At the DFT (LDA) level, TaTi2O6 (P312) shows a net magnetic moment of 0.1 μB/atom.
According to DFT-PBEsol, MnCoPd2Cu8 (#107) has a net magnetic moment of 0.4 μB/atom.
According to DFT-HSE06, Co4InNi (#187) has a net magnetic moment of 1.6 μB/atom.
According to DFT-HSE06, CrIr3 (#221) (+2.25% shear strain between [110] and [001]) has a net magnetic moment of 0.4 μB/atom.
According to DFT-r2SCAN, W2VSnS8 (#44) has a net magnetic moment of 0.1 μB/atom.
According to LAK, Mg2ZrMnN4 (#10) (on the lattice of Mg2ZrTiN4) has a net magnetic moment of 0.4 μB/atom.
As measured, Ni0.75Pt0.25 (alloy) has a saturation moment per atom of 0.44 μB. According to DFT-PBEsol, PtNi3 (#139) (spins alternating (100) planes) has a net magnetic moment of 0.0 μB/atom.
At the rVV10 level, Mo2NbVSe8 (#25) shows a net magnetic moment of 0.1 μB/atom.